Computed values

We ran r2SCAN ΔSCF on the nearest metal to an H on metal at interstitial H (charge -1) in amorphous oxide of Ga and Zn in the atomic ratio 2:1 (remark: not checked against measurements; a learned potential made the glass; some sites include a lasting rearrangement of the glass; most sites probably have a lower form) and found that its 1σ spread of the Ga 2p core-level binding-energy shift over 24 sites where that atom is Ga is 0.35 eV and its 1σ spread of the Zn 2p core-level binding-energy shift over 8 sites where that atom is Zn is 0.37 eV.